DFT results

Q: What does TASK give for interstitial H near the interface of amorphous Al2O3 on ZnO(11-20) (5.5 Å into ZnO from interface 1, bonded to 1 O in charge state +1 and to 3 Zn in charge state -1) (remark: one site in one model; a metastable level in HSE06; the same calculation in HSE06 missed its lab check)?
A: The E$_{t}$ − E$_{v}$ (0/-1), ZnO is 1.14 eV.